Calculated properties

Task: estimate the DFT-PBEsol result for a (103)-oriented surface of HfMoNb<sub>4</sub> (P4/mmm).
Answer: surface energy 2.34 J/m²